First-principles data

Task: estimate the DFT (PBEsol) result for polar orthorhombic (Pca21) Hf₀.₅Zr₀.₅O₂ with Ti on 6.25% of the cation sites ((111)-oriented film at +2% biaxial strain, single Hf₁₅Zr₁₅Ti₂O₆₄ special quasirandom structure) (remark: not checked against measurements).
Answer: lattice constant a 5.295 Å, lattice constant b 5.051 Å and lattice constant c 5.070 Å

Task: estimate the RPBE-D3//r2SCAN+rVV10 result for W(NtBu)2(NMe2)2 adsorbed on a free monolayer of h-BN (undissociated, 0.74 molecules/nm²) (remark: not checked against measurements).
Answer: adsorption energy (negative if bound) -0.78 eV